RhCu4Zn5 [P4/mmm]
functional: MACE-MPA-0 (machine-learned potential)
frequency of the lowest Γ-point optical mode (negative values denote imaginary frequencies): 63.37 cm⁻¹